Calculated properties

With LAK on r2SCAN geometries, we obtain for a Ga atom (neighbours O at 1.82, 1.84 and 1.88 Å; H at 1.63 Å; nearest metal In at 2.89 Å; 1.63 Å from the defect) at interstitial H (charge -1; as H on metal; nearest metals Ga at 1.6 Å, In at 2.1 Å, Zn at 2.6 Å, Zn at 3.2 Å and Zn at 3.3 Å) in amorphous InGaZnO4 (cooled at 3 K/ps) (remark: such values missed their lab check; a learned potential made the glass; usually not the lowest form at this charge; includes a lasting rearrangement of the glass) a ⁷¹Ga quadrupolar coupling constant C_Q of 12.4 MHz and a quadrupolar asymmetry parameter η<sub>Q</sub> of 0.81.

Calculations on a Ga atom (bonded to 4 O at 1.84 to 1.93 Å) in am-Ga<sub>2</sub>O<sub>3</sub> (no defects, quench #4) with r2SCAN (remark: such values missed their lab check; a learned potential made the glass) yield a ⁷¹Ga quadrupolar coupling constant C_Q of -17.9 MHz and a quadrupolar asymmetry parameter η<sub>Q</sub> of 0.83.